Within HSE12s, the (110) face of cubic InNiRuZr (F4̄3m) (film 9.0 angstroms in thickness) is found to have a WF of 4.07 eV.

The (112̄0) face of trigonal C₄MoTa₂W (P3m1) (film 5.9 angstroms in thickness) was studied in SG4, where its WF equals 4.12 eV.